Simulation summary

HSE06 gives CdZn₄S₃Te₂ (R3m) (ε_biax = +1.5% in the (112̄0) plane, all other strains zero) an avg. NN distance rNN of 2.444 Å, a minimum distance from Zn to its nearest neighbors of 2.354 Å and a largest Zn–ligand distance in the first coordination shell of 2.687 Å.
HSE06 gives Ba2SrCaS4 (P2/m) (+2.25% uniaxial strain along [100], other dimensions held) an avg. NN distance rNN of 3.043 Å, a minimum distance from S to its nearest neighbors of 2.979 Å and a largest S–ligand distance in the first coordination shell of 3.214 Å.
HSE06 predicts that wurtzite ZnO (P63mc) (+2.4% biaxial strain in the (10-10) plane, other dimensions held) has an avg. NN distance rNN of 2.005 Å, a minimum distance from Zn to its nearest neighbors of 2.005 Å and a largest Zn–ligand distance in the first coordination shell of 2.021 Å.
r2SCAN gives indium gallium zinc oxide (InGaZnO₄) (R3m) (ε_biax = -3% in the (0001) plane, all other strains zero) an avg. NN distance rNN of 1.947 Å, a minimum distance from Zn to its nearest neighbors of 1.933 Å and a largest Zn–ligand distance in the first coordination shell of 1.952 Å.
r2SCAN predicts that Sc₂S₂Te (Immm) (ε_biax = +4.5% in the (100) plane, all other strains zero) has an avg. NN distance rNN of 2.652 Å, a minimum distance from S to its nearest neighbors of 2.570 Å and a largest S–ligand distance in the first coordination shell of 2.697 Å.
HSE06 predicts that LaNaS₂ (R3m) (constrained to the LaInS₂ lattice) has an avg. NN distance rNN of 2.938 Å and an average distance from the Na site to its 7 nearest neighbors of 3.411 Å.
r2SCAN gives HfZrLi2 (P4mm) (on the lattice of HfZrAg2) an avg. NN distance rNN of 2.883 Å and an average distance from the Li site to its 14 nearest neighbors of 3.105 Å.
r2SCAN predicts that Pb₇SnSe₈ (P4/mmm) (constrained to the Pb₇SnS₈ lattice) has an avg. NN distance rNN of 2.969 Å and an average distance from the Se site to its 6 nearest neighbors of 2.981 Å.
r2SCAN gives TiRu2Sn (Fm-3m) (on the lattice of ZrRu2Sn) an avg. NN distance rNN of 2.788 Å and an average distance from the Ti site to its 8 nearest neighbors of 2.788 Å.
HSE06 gives Zn₂Mg₂SeTe₃ (R3m) (uniaxial strain ∥ [112̄0]: +2%, transverse dimensions constant) an avg. NN distance rNN of 2.642 Å, a minimum distance from Se to its nearest neighbors of 2.486 Å and a largest Se–ligand distance in the first coordination shell of 2.653 Å.
r2SCAN predicts that Al₆P₅As (P4̄m2) (uniaxial strain ∥ [001]: +1.6%, transverse dimensions constant) has an avg. NN distance rNN of 2.392 Å, a minimum distance from As to its nearest neighbors of 2.444 Å and a largest As–ligand distance in the first coordination shell of 2.444 Å.
r2SCAN predicts that CuInSSe (I2₁2₁2₁) (uniaxial strain ∥ [001]: -2.25%, transverse dimensions constant) has an avg. NN distance rNN of 2.368 Å, a minimum distance from In to its nearest neighbors of 2.501 Å and a largest In–ligand distance in the first coordination shell of 2.580 Å.
HSE06 gives indium monophosphide (InP) (+3.6% [001]/[110] shear strain) an avg. NN distance rNN of 2.541 Å, a minimum distance from In to its nearest neighbors of 2.541 Å and a largest In–ligand distance in the first coordination shell of 2.571 Å.
HSE06 predicts that Ga2Al5As2Sb5 (R3m) (+2.4% uniaxial strain along [0001], other dimensions held) has an avg. NN distance rNN of 2.596 Å, a minimum distance from Ga to its nearest neighbors of 2.508 Å and a largest Ga–ligand distance in the first coordination shell of 2.690 Å.
r2SCAN predicts that ScWN₃ (Ama2) (constrained to the YWN₃ lattice) has an avg. NN distance rNN of 1.928 Å and an average distance from the Sc site to its 6 nearest neighbors of 2.291 Å.
r2SCAN predicts that Li₂InGaSe₄ (I4̄) (uniaxial strain ∥ [001]: +3%, transverse dimensions constant) has an avg. NN distance rNN of 2.492 Å, a minimum distance from Li to its nearest neighbors of 2.571 Å and a largest Li–ligand distance in the first coordination shell of 2.599 Å.
r2SCAN gives wurtzite-stannite MgCu₂SiS₄ (ε_biax = -3.6% in the (010) plane, all other strains zero) an avg. NN distance rNN of 2.172 Å, a minimum distance from S to its nearest neighbors of 2.106 Å and a largest S–ligand distance in the first coordination shell of 2.400 Å.
r2SCAN predicts that Cd₃Sn₃S₂Se₄ (P3̄m1) (constrained to the Pb₃Sn₃S₂Se₄ lattice) has an avg. NN distance rNN of 2.999 Å and an average distance from the Cd site to its 6 nearest neighbors of 2.936 Å.
r2SCAN predicts that CrIr3 (Pm-3m) (+1.5% biaxial strain in the (110) plane, other dimensions held) has an avg. NN distance rNN of 2.691 Å, a minimum distance from Cr to its nearest neighbors of 2.691 Å and a largest Cr–ligand distance in the first coordination shell of 2.732 Å.
HSE06 gives Ga3Al2PAs4 (R3m) (-2.4% uniaxial strain along [11-20], other dimensions held) an avg. NN distance rNN of 2.406 Å, a minimum distance from Al to its nearest neighbors of 2.421 Å and a largest Al–ligand distance in the first coordination shell of 2.450 Å.
r2SCAN+D3(BJ) predicts that CdBiSbF8 (Cm) (on the lattice of MgBiSbF8) has an avg. NN distance rNN of 2.100 Å and an average distance from the Cd site to its 6 nearest neighbors of 2.191 Å.
PBEsol gives Au₃CuAg₂ (C2/m) an avg. NN distance rNN of 2.794 Å, a lattice constant a of 9.000 Å, a lattice parameter b of 3.948 Å, a c-axis length of 5.695 Å, a conventional unit-cell parameter β of 108.6 deg and an average distance from Cu to its 12 nearest neighbors of 2.813 Å.
r2SCAN gives 2H-copper aluminum dioxide (P6₃/mmc) (ε_biax = +2% in the (112̄0) plane, all other strains zero) an avg. NN distance rNN of 1.909 Å, a minimum distance from Cu to its nearest neighbors of 1.907 Å and a largest Cu–ligand distance in the first coordination shell of 1.907 Å.
r2SCAN predicts that Mg₃Hf₂TiIr₃Al₃ (Imm2) (ε_biax = +1.5% in the (001) plane, all other strains zero) has an avg. NN distance rNN of 2.723 Å, a minimum distance from Al to its nearest neighbors of 2.737 Å and a largest Al–ligand distance in the first coordination shell of 3.246 Å.